Calculated properties

Compound	Space group	Method	n(Pt 5d) per atom summed over filled states	Normalized first moment of the occupied Pt 5d projected density of states about E_F [eV]	n(Cu 3d) per atom summed over filled states	Normalized first moment of the occupied Cu 3d projected density of states about E_F [eV]
Pt5Cu2	C2/c	r²SCAN	9.0	-3.32	9.7	-2.23